Computed values

Compound & Case & Theory & Remark & Segregation energy at the most favorable site relative to the corresponding bulk NiAl site, negative if segregating [eV] \\
\hline
interstitial O at the Σ3 (112)[1-10] symmetric tilt grain boundary in CsCl-type NiAl & 1.24 solute atoms per nm² & r²SCAN & not checked against measurements & -1.07 \\